With HSE06+D3(BJ), we obtain for a sheet of WSeTe (C2/m) (4 layers) a density of states N(E) averaged over approximately E_F ± 0.2 eV of 0.180 states/eV per atom.
With TASK, we obtain for TiRhCu (I4mm) a density of states N(E) averaged over approximately E_F ± 0.4 eV of 0.440 states/eV per atom.
Calculations on a neutral P vacancy (site 3 of 3) in In4NP3 (P3m1) (32-atom cell) with r²SCAN yield an average nearest-neighbor outward relaxation at the defect site of -0.091 angstrom and a maximum host-atom displacement of 0.228 angstrom.
With rev-vdW-DF2, we obtain for Mo1 Se7 Te1 Ti2 Zr1 (Pm) a ΔE_f of -0.92 eV/atom.